We ran r2SCAN on the helium interstitial (He_i) in cubic trimolybdenum silicide (Pm-3n) (other low-energy He site, coordination shell 3 Mo + 1 Si, distance to nearest ideal Si position 1.66 Å) and found that its vibrational energy ħω of He in the fixed host (lowest of three modes) is 50 meV, its vibrational energy ħω of He in the fixed host (middle of three modes) is 65 meV and its vibrational energy ħω of He in the fixed host (highest of three modes) is 88 meV.